Crystal; Space group; Method; Formation energy [eV per atom]; experimental value
praseodymium nickel germanide (PrNiGe); Pnma, orthorhombic; r²SCAN; -0.7; -
As₃GeZr₂; Pmc2₁, orthorhombic; r²SCAN; -0.9; -
BaRhGe3; I4mm; r²SCAN; -0.6; -
half-Heusler GeInLi; F4̄3m, cubic; r2SCAN+rVV10; -0.3; -
BaY2Au3Ge3; P-3m1; GGA-PBE; -0.8; -
potassium cadmium arsenide (KCd₂As₂); P3̄m1, trigonal; r²SCAN; -0.3; -
tetragonal BiOBr; P4/nmm; r2SCAN+D4; -1.3; formation enthalpy = -1.03 eV/atom
P₆S₂Si₇; Immm, orthorhombic; r²SCAN; -0.3; -
potassium gadolinium oxide (K₆Gd₄O₉); C2/m, monoclinic; r²SCAN; -2.6; -
Nb3Os2CuSn3; Cc; r²SCAN; -0.2; -
barium lutetium antimonide (BaLuSb); I4/mmm, tetragonal; r2SCAN+rVV10; -1.0; -
SrOsO5; P212121; r2SCAN+rVV10; -1.8; -
strontium lanthanum antimonide (SrLaSb); I4/mmm, tetragonal; r²SCAN; -1.1; -
α-PbO2-type H₂Mg; -; GGA-PBEsol; -0.2; H2Mg (P42/mnm): formation enthalpy = -74 kJ/mol (from hydrogen-saturated metal and H2 gas, van't Hoff plot)
intermetallic MgCuAl; Imma, orthorhombic; r²SCAN; -0.2; -
yttrium palladium oxide (Y₂Pd₂O₇); Fd3̄m, cubic; r²SCAN; -2.1; -